Computed values

Q: What does r²SCAN+D3(BJ) give for HfSn4Se10 (P-3m1, No. 164) (-4.5% uniaxial strain along [1-100])?
A: The energy relative to the unstrained cell is 18.67 meV/atom and the uniaxial stress, positive in tension is -5.063 GPa.

Task: estimate the r2SCAN result for MgCdZn2Se2S2 (Cm).
Answer: transverse speed of sound in a polycrystal 2.274 km/s and elastic Debye temperature 265.8 K